Formula & Symmetry & Case & Theory & Remark & Defect formation enthalpy ΔH$_{f}$ [eV] \\
\hline
HfTi4MoN6 & C2/m & neutral O interstitial, 36-atom cell, from the pure elements & HSE06 hybrid DFT & doubtful: it includes the strain energy of another functional's geometry & 0.64 \\
NiAgCu2 & P4/mmm & neutral Ni-on-Cu antisite, 32-atom cell, from the pure elements & MACE-MPA-0 (machine-learned potential) & doubtful: it relaxed to a cell whose proportions differ from the given one's by over 8% & 0.19 \\